compound, symmetry, functional, remark, result
NaLiPuBr6, "P-31c, no. 163", r²SCAN+rVV10, -, electron band mass 14.00 m_e
Y2Pt4CuSb3, "P-4m2, no. 115", DFT (r2SCAN), -, "resistivity × MFP, worst axis 31.1 ×10⁻¹⁶ Ω m²"
Gd2(CO3)3, "I213, no. 199", DFT (r2SCAN), -, net magnetization 1.00 μ_B/atom
FeNiRh2, "I4/mmm, no. 139", DFT (r2SCAN), -, partial DOS of Fe 3d states at E_F per eV and Fe atom 0.30; partial DOS of Ni 3d states at E_F per eV and Ni atom 0.63; partial DOS of Rh 4d states at E_F per eV and Rh atom 0.61
NbVCo2Sn2, "Pm, no. 6", DFT (r2SCAN), -, formation enthalpy -0.18 eV atom⁻¹
SrYCuSe3, "Cmcm, no. 63", DFT (r2SCAN), -, electric field gradient V_zz at Cu 1.03 ×10²¹ V/m²; asymmetry parameter of the electric field gradient at Cu 0.78; abs(C_Q) for Cu 5.50 MHz; highest nuclear quadrupole resonance frequency of copper 3.02 MHz
Rb2B2S5, "Pnma, no. 62", r²SCAN+rVV10, -, electric field gradient V_zz at Rb -3.97 ×10²¹ V/m²; asymmetry parameter of the electric field gradient at Rb 0.35; abs(C_Q) for Rb 12.8 MHz; highest nuclear quadrupole resonance frequency of rubidium 6.53 MHz
K2MgRh2O6, "R-3, no. 148", DFT (r2SCAN), -, abs(C_Q) for Mg 3.53 MHz; highest nuclear quadrupole resonance frequency of magnesium 1.06 MHz; electric field gradient V_zz at Rh 4.49 ×10²¹ V/m²; asymmetry parameter of the electric field gradient at Rh 0.00; electric field gradient V_zz at O -7.06 ×10²¹ V/m²; asymmetry parameter of the electric field gradient at O 0.58
MgNbOsAl, "F-43m, no. 216", hybrid DFT (HSE06), -, calculated lowest direct bandgap 1.52 eV; calculated band-gap energy (incl. SOC) 0.71 eV; calculated minimum direct band gap with spin-orbit coupling 1.46 eV
SrSnVF6, "P-31c, no. 163", r²SCAN+U, -, compression modulus 49 GPa
Hf2Se3, Cc, DFT (r2SCAN), -, average atomic basin volume of hafnium from Bader analysis 13.9 Å³; average atomic basin volume of selenium from Bader analysis 28.4 Å³
CsVS2, C2/c, r²SCAN+rVV10, -, net magnetization 0.00 μ_B/atom
CsNaPb2Cl6, R3, hybrid DFT (HSE06), -, calculated lowest direct bandgap 3.88 eV; calculated band-gap energy (incl. SOC) 2.70 eV; calculated minimum direct band gap with spin-orbit coupling 2.80 eV
Sr2MgAl3, R-3m, DFT (r2SCAN), "metallic, and in good metals electrons carry most of the heat", Pugh's ratio B/G 1.27; longitudinal sound velocity 5.40 km/s; S-wave velocity V_S 3.35 km/s; mean sound velocity v_m 3.69 km/s; Debye temperature (Θ_D) 376 K; minimum lattice thermal conductivity κ_min 0.79 W m⁻¹ K⁻¹
Ba2AlTaO6, R-3m, DFT (r2SCAN), -, NN Al–O separation 1.92 Å; NN Ta–O separation 1.95 Å; NN Ba–O separation 2.75 Å
Li2ScSbSe4, "P2/m, no. 10", DFT (r2SCAN), -, ⟨q_Bader⟩(Li) 0.91 e; ⟨q_Bader⟩(Sc) 1.81 e; ⟨q_Bader⟩(Sb) 1.11 e; ⟨q_Bader⟩(Se) -1.18 e